Calculated properties

iron platinum (C2/m), (100) surface plane, 13.0 Å thick layer | vdW-DF2 (remark: doubtful: it includes the strain energy of another functional's geometry) | surface energy γ 1.3 J/m²
In2B2PAs3 (Cm), (010) surface, 5.6 Å film | PBEsol | surface energy γ 0.4 J/m²
CoCu6 (R-3m), (10-11) surface plane, 10.8 Å thick layer | r2SCAN | surface energy γ 1.9 J/m²
KCNSe (P21/c), (010) surface plane, 7.5 Å thick layer | r2SCAN+D3(BJ)-ATM | surface energy γ 0.2 J/m²
Sc4Au3Sn (R-3m), (10-10) surface, 4.2 Å film | HSE06 (remark: doubtful: it includes the strain energy of another functional's geometry) | surface energy γ 1.3 J/m²
WMoGeSi3 (Cmcm), (010) surface plane, 4.0 Å thick layer | HISS (remark: doubtful: it includes the strain energy of another functional's geometry) | surface energy γ 2.5 J/m²
α-CuAlBr4 (P-42c), (101) surface, 15.0 Å film | PET-OMAD-S (machine-learned potential) | surface energy γ 0.1 J/m²
Co3CuAl4 (P4/mmm), (110) surface plane, 10.0 Å thick layer | BEEF-vdW (remark: doubtful: it includes the strain energy of another functional's geometry) | surface energy γ 2.0 J/m²
NaCd4As3 (R-3m), (11-20) surface plane, 4.4 Å thick layer | PBEsol | surface energy γ 0.5 J/m²
AuTe2Cl (Cm), (010) surface plane, 4.0 Å thick layer | vdW-DF2 (remark: doubtful: it includes the strain energy of another functional's geometry) | surface energy γ 0.3 J/m²
MoRuGe4 (P21/m), (100) surface plane, 6.3 Å thick layer | PBEsol | surface energy γ 1.5 J/m²
Ti2NAs (R3m), (11-20) surface plane, 6.3 Å thick layer | r2SCAN+D3(BJ) | surface energy γ 2.3 J/m²